| Compound | Symmetry | Functional | Result |
|---|---|---|---|
| AuW2S4Br | Pmc21 | r2SCAN+rVV10 | total magnetic moment per atom 0.00 Bohr magnetons per atom |
| AgNiF4 | P2/m | r2SCAN+U | calculated VBM–CBM gap 0.00 eV |